DFT results

formula & system & theory & remark & +1/-1 trap level above the valence band edge of amorphous HfO2 [eV] \\
\hline
O vacancy with added H near the amorphous HfO2/amorphous SiO2 interface & 0.3 Å from interface 1 on the amorphous HfO2 side & DFT-r2SCAN & one site in one model; its depth differs with its charge; the same calculation in HSE06 missed its lab check & 3.17 \\